formula	symmetry	theory	result
YScAl2	P4/mmm	DFT (r2SCAN)	average Bader volume of Y 17.6 Å^3; average Bader volume of Sc 12.8 Å^3; average Bader volume of Al 27.3 Å^3
Sr2AgSn8	P4/mmm	DFT (r2SCAN)	B0 46 GPa